Calculated properties

r2SCAN+rVV10 gives Ca₁₂MgO₁₃ [R3̄, No. 148] a density of 3.42 g/cm³, an energy above competing phases of 28 meV/atom and a cohesive energy of 5.75 eV/atom.

DFT (PBE) gives WPt [Pmma, No. 51] a density of 20.24 g/cm³, a cohesive energy of 7.21 eV/atom and a states at Fermi level of 0.71 per eV per atom.

DFT-LDA predicts that Er₅Pt₃ [P6₃/mcm, No. 193] (compare: mixture) (remark: 4f levels left out) has a volume in LDA of 21.34 Å³ per atom and a formation energy in LDA of -1.053 eV per atom.

r2SCAN meta-GGA gives Y₂NiRu [Fm3̄m, No. 225] an energy of formation of -0.3 eV/atom.

r2SCAN meta-GGA gives the (111) surface of β-tungsten monoboride [Cmcm, No. 63] a work function of 4.8 eV.

HSE06 hybrid DFT gives CaMg₂F₆ [Pnma, No. 62] a volume of 12 Å³/atom.

r2SCAN+rVV10 predicts that the (001) surface of Ba₂YAgSi₂ [P4̄m2, No. 115] has a work function of 1.8 eV.

r2SCAN meta-GGA predicts that Ir₅Ga [P6₃/mcm, No. 193] has an energy of formation of 0.0 eV/atom.